Calculated properties

* gas-phase abstraction MoHCp(CO)3 + NH2 → MoCp(CO)3 + NH3: ωB97X-D3(BJ) molar reaction entropy ΔrS at T = 298 K and p = 1 bar 13.0 J/(mol K), zero-point vibrational energy contribution to the heat of reaction 18.2 kJ/mol
* gas-phase protonolysis Ir(hfac)(CO)2 + HCl → IrCl(CO)2 + Hhfac, Hhfac: hexafluoroacetylacetone (enol), hfac: hexafluoroacetylacetonate: ωB97X-D3(BJ) molar reaction entropy ΔrS at T = 298 K and p = 1 bar 58.4 J/(mol K), zero-point vibrational energy contribution to the heat of reaction 10.0 kJ/mol
* the gas-phase ligand exchange Pt(MeCp)(CH3)3 + BH3 → PtH(MeCp)(CH3)2 + BH2CH3: ωB97X-D3(BJ) molar reaction entropy ΔrS at T = 298 K and p = 1 bar 28.8 J/(mol K)
* gas-phase reaction MoCl5 + SiH3NHSiH3 → Mo(N(SiH3)2)Cl4 + HCl, second reactant: a molecular model of an imide bridge; surface modeled: silicon nitride: ωB97X-D3(BJ) molar reaction entropy ΔrS at T = 298 K and p = 1 bar -45.1 J/(mol K)